First-principles data

We ran harmonic transition-state theory on rev-vdW-DF2 on the reaction Al(hfac)(CH3)2* → Al(CH3)2* + hfac* on Ru(0001) (hfac: hexafluoroacetylacetonate) (remark: this method missed its lab check on barriers; only an estimate, as no saddle converged; further bonds break past the saddle) and found that its log10 of the forward rate constant in s⁻¹ (200 °C) is 5.5, its log10 of the forward rate constant in s⁻¹ (300 °C) is 7.1, its log10 of the forward rate constant in s⁻¹ (400 °C) is 8.2, its log10 of the backward rate constant in s⁻¹ (300 °C, per site at unit coverages) is 11.3 and its log10 of the reaction probability per collision from the gas (300 °C) is 0.0.
We ran HSE on P21/c monoclinic HfO$_{2}$ with 6.25% Y and 6.25% Gd cation-site substitution and 3.12% compensating O-site vacancies (zero stress, one Hf$_{28}$Y$_{2}$Gd$_{2}$O$_{62}$ special quasirandom structure (SQS)) and found that its mean static permittivity (at fixed strain) is 17.0, its lowest principal static permittivity (at fixed strain) is 14.9, its middle principal static permittivity (at fixed strain) is 17.3 and its highest principal static permittivity (at fixed strain) is 18.7.
When a Cu-for-B substitution in cubic boron nitride (net charge -2 per defect, number density 1 x 10^20/cm^3, scattering by free charge carriers excluded) is calculated with PBEsol (partly with r2SCAN force constants) + T-matrix and Boltzmann transport (remark: the same calculation in r2SCAN missed its lab check on dopants that give free carriers; the defect's scattering is probably a little low; from a small supercell, whose images affect the defect strongly), the lattice thermal conductivity at 300 K (with only the defect's force-constant change) is 476 W/(m K).
When Se on C's site in 4H-SiC (P63mc) (4H polytype, hexagonal (h) C site, neutral) is calculated with r2SCAN + T-matrix (remark: not checked against measurements), the resonant phonon-scattering frequency is 5.3 THz.